Computed values

At the r2SCAN+rVV10 level, B₄C₁₆N₁₆RhZn in #12 (remark: the magnetic order is undecided) shows a largest atomic magnetic moment of 0.65 μ_B, a J_s of 0.02 T and a min(E_non-FM) − E_FM of 0.0 meV per magnetic atom. At the r²SCAN level, AlGaN₂ in #33 (elements: metals) shows a lowest formation energy of an A_B + B_A antisite defect pair of 0.03 eV. At the r2SCAN+rVV10 level, Bi₂Li₂Sr in #129 shows a total magnetic moment per atom of 0.00 μB per atom. At the rev-vdW-DF2 level, Pt₂Te₃ in #166 shows an E_f of -0.37 eV/atom. According to r²SCAN, BiI₁₀O₃₀PrRb₄ in #5 has an E_f of -0.88 eV/atom. According to revTPSS, N₄Ti₅Zr in #12 has a volume of 11.9 Å3/atom. At the r2SCAN+rVV10 level, CsI₂ in #139 shows a shear modulus μ of 5 GPa and a modulus of elasticity of 12 GPa. According to r²SCAN, Nb as a dilute alloying solute in Hf₄N₅Zr in #87 has a dilute heat of solution of Nb of -0.88 eV, a heat of solution of niobium at its solubility limit of 0.03 eV and a lattice volume change per dissolved niobium atom of -2.3 Å³. According to r²SCAN, CuF₄Sr in #140 has a largest atomic magnetic moment of 0.76 μ_B, a J_s of 0.00 T and a min(E_non-FM) − E_FM of -1 meV per magnetic atom. At the r²SCAN level, Al₄Fe₃Mn₂ in #139 shows a volume of 13.2 Å3/atom. According to r2SCAN+U, Sc3CrO6 in R-3 has an E_f of -3.56 eV/atom. According to RPBE, Co₇Mo₆(0001) surface in #166 has a RPBE-calculated hydrogen adsorption energy ΔE_H* of -0.68 eV, a RPBE-calculated sulfur adsorption energy ΔE_S* of -2.759 eV and a difference in energy of adsorption (H minus S) at the GGA-RPBE level of 2.08 eV.